Simulation summary

r²SCAN predicts that Sr2TaN3 (Cmc2_1) has an effective mass of electrons of 0.56 m₀. r2SCAN+rVV10 gives Ag2MoO2F4 (C2/m) an effective mass of electrons of 5.90 m₀. r²SCAN gives brannerite-type CuV2O6 (C2/m) an effective mass of electrons of 17.00 m₀. r2SCAN+rVV10 gives tellurium (Te) (R-3) an effective mass of electrons of 0.20 m₀. In experiments on Te (P3121), the electron mass is 0.08 m_e.